First-principles data

HSE06 ΔSCF on r2SCAN+rVV10 geometries gives a surface O atom (bonded to H and Si, and to Si of the adsorbate; donating an H bond to O; 0.1 Å below the adsorbate-free surface's top heavy atom) beside intact adsorbed SiCl2 on amorphous SiO2 with 4.1 OH per nm² (coverage 0.69 per nm²) (remark: its lab check passed, but had no case like this; one small patch, and a learned potential made the glass; the surface is metastable, as it has a lower form; at best metastable, as a reacted form is lower) a BE(O 1s) relative to E<sub>vac</sub> of the surface prior to adsorption (single-line experimental calibration) of 539.11 eV and an O 1s relative binding energy (substrate line set to zero) of 0.94 eV.
r2SCAN+rVV10 predicts that Be and Ti co-doped wurtzite AlN (8.33% and 8.33% of cation sites, respectively) (stress-free, one quasi-random Al40Be4Ti4N48 cell) (remark: this method missed its lab check) has a k<sub>t</sub>^2 of 8.4 %.
DFT-r2SCAN gives an In atom (bonded to 5 O; 3.92 Å from the defect) at interstitial H (charge -1; as H on metal; nearest metals In at 1.9 Å, In at 2.1 Å, In at 2.9 Å, In at 3.2 Å and In at 3.7 Å) in a-In–Ga–Zn–O with cation ratio In:Ga:Zn = 3:1:1 (remark: such values missed their lab check, which had only other elements; a learned potential made the glass; usually not the lowest form at this charge; includes a lasting rearrangement of the glass) a C_Q(¹¹⁵In) of -167 MHz and an asymmetry parameter η of the electric field gradient tensor of 0.83.
r2SCAN+rVV10 predicts that SiH2I2 adsorbed on a full inhibitor layer of butanethiol (bound by BuSH → C4H9* + S* + ½ H2; 2.7 per nm²), less one molecule per cell, on bare W(110) (1.48 nm² cell) has a shortest iodine–tungsten distance, from the molecule to the surface of 2.80 Å, a shortest silicon–tungsten distance, from the molecule to the surface of 2.47 Å, a Si height of the precursor above the pristine layer's top heavy atom of -2.4 Å and a net molecular charge in the adsorbed state (Bader partitioning) of -0.96 e.
DFT-HSE06 gives a-InGaZnO (In:Ga:Zn = 4:2:3) with one O atom replaced by N (at an O site originally bonded to Ga at 1.88 Å, Zn at 2.05 Å, Zn at 2.06 Å, In at 2.41 Å) (remark: a learned potential made the glass; not checked against measurements, and a related check on crystals missed; a single hole may be bound too weakly; one site in one model) a donor level (1+/0) below E<sub>c</sub> of 0.80 eV, an acceptor level (0/1-) below E<sub>c</sub> of 1.43 eV, a donor level (1+/0) above E<sub>v</sub> of 1.57 eV and an acceptor level (0/1-) above E<sub>v</sub> of 0.93 eV.
DFT-r2SCAN gives vacant O site near the boundary between non-crystalline HfO<sub>2</sub> and non-crystalline InGaZnO<sub>4</sub> (6.7 Å into the amorphous InGaZnO4 from interface 2, total charge +1, reaction: H in the O vacancy → the vacancy + H on a nearby anion) (remark: one path at one site in one model; not checked against measurements) a forward activation energy of 1.48 eV, a backward barrier of 0.84 eV and an energy change of the reaction (products minus reactants) of 0.64 eV.
rev-vdW-DF2//PBE0-D3(BJ) predicts that the gas-phase reaction CuCl → Cu + Cl has an enthalpy of reaction at 298 K of 361.9 kJ/mol.
optB88-vdW//rev-vdW-DF2 predicts that the reaction Ir(EtCp)(chd)* → Ir(cyclo[CH2CHCHCHCHCH])(EtCp)* + H* on Ir(111) precovered with 7.4 O per nm² (1.61 nm² cell, chd: 1,3-cyclohexadiene) (remark: the same calculation in rev-vdW-DF2 missed its lab check on clean surfaces' barriers; includes a transfer of charge that depends on the cell, and is probably overstated; an adsorbed state may be short-lived) has an activation barrier relative to the adsorbed reactant of 0.58 eV.
RPBE predicts that MeSH adsorbed on bare Mo(110) (coverage 0.89 per nm², reacted: split into CH3S (on Mo) and H (on Mo), 1 S-H bond opened) (remark: the same calculation in r2SCAN+rVV10 missed its lab check; other products may be lower) has an adsorption energy of the reacted state relative to the gas-phase molecule (negative if exothermic) of -2.49 eV.
ωB97M-V//ωB97X-D3(BJ) gives the gas-phase dissociative ionization e⁻ + TaF4(OtBu) → TaF3(OtBu)⁺ + F + 2 e⁻ (remark: not checked against measurements) a thermodynamic threshold energy at 0 K of 12.40 eV.
r2SCAN+rVV10 with HSE06 band edges + a hydrogenic model with r2SCAN's band mass predicts that the Hf<sub>In</sub> defect in ordered In<sub>0.75</sub>Al<sub>0.25</sub>As [P-43m] (an ordered alloy) (remark: spin-orbit coupling matters here, and is left out; less sure for a partly filled d or f shell; this method missed its lab check) has a donor level (1+/0) above E<sub>v</sub> of 1.03 eV and a donor level (1+/0) below E<sub>c</sub> of 0.00 eV.
scalar-relativistic CCSD(T) predicts that a free pair of neutral bromine and palladium atoms (lowest electronic state found, head-on collision, by centre-of-mass energy) (remark: not checked against measurements) has a r<sub>min</sub>(E = 1 eV) of 1.832 Å, a r<sub>min</sub>(E = 3 eV) of 1.745 Å, a r<sub>min</sub>(E = 10 eV) of 1.580 Å, a r<sub>min</sub>(E = 30 eV) of 1.373 Å, a r<sub>min</sub>(E = 100 eV) of 1.122 Å and a r<sub>min</sub>(E = 300 eV) of 0.896 Å.
rev-vdW-DF2 gives the Si-terminated ZrSi<sub>2</sub>(021) surface with an adsorbed NH layer (lattice constants c < a < b) (0.92 nm² cell) an electron work function at a surface coverage of 1.1 nm⁻² of 4.65 eV, an average net Bader charge on each adsorbate at 1.1 nm^-2 of -1.33 e, an electron work function at a surface coverage of 4.4 nm⁻² of 3.94 eV, an average net Bader charge on each adsorbate at 4.4 nm^-2 of -1.39 e, an electron work function at a surface coverage of 6.6 nm⁻² of 3.84 eV and an average net Bader charge on each adsorbate at 6.6 nm^-2 of -1.39 e.
HSE06-D3(BJ)//r2SCAN+rVV10 gives the reaction Ga(CH3)3* → Ga(CH3)3(g) at the added Ga atom (originally bonded to 6 F) on GaF<sub>3</sub>(01-12) + 1 GaF<sub>3</sub> unit (2.01 nm² cell) (remark: not checked against measurements; a state may be metastable) an energy cost of releasing the etch product from the surface into the gas phase of 1.92 eV.
rev-vdW-DF2//r2SCAN+rVV10 predicts that 4H-SiC(0001), with one H on each top Si atom, after adsorbing 6.1 H per nm² (0.98 nm² cell) (remark: a rebuilt layer, which a real surface needn't reach; on the hexagonally stacked one of this polytype's two terraces; r2SCAN+rVV10 missed its lab check on level shifts) has a change in the vacuum level from the unmodified surface, with potentials aligned deep in the slab of -0.25 eV.
HSE06-D3(BJ)//r2SCAN+rVV10 gives the reaction [C2H3O2]* + HfCl4 → Cl* + [C2H3O2]HfCl3* at a full inhibitor layer of acetic acid (bound by AcOH + OH* → C2H3O2* + H2O; 4.1 per nm²), less one molecule per cell, on a-TiO<sub>2</sub> (4.1 OH/nm²) (1.46 nm² cell) (remark: not checked against measurements; one patch of a glass that a learned potential made) an energy of the transition state with respect to the separated reactants of -0.43 eV, an activation energy E<sub>a</sub> referenced to the adsorbed state of 0.92 eV and an energy change of reaction from isolated reactants to adsorbed products of -1.44 eV.